Calculated properties

We ran RPBE on diffusion of the interstitial C along the Σ5 (310)[001] symmetric tilt grain boundary in fluorite CoSi2 (remark: not checked against measurements; the defect's lowest form includes an antisite, and might come apart; some host atoms leave their sites in the lowest form) and found that its migration barrier in the easiest direction minus the bulk's is 0.29 eV and its migration barrier in the easiest direction minus the bulk's, plus the segregation energy is -0.92 eV.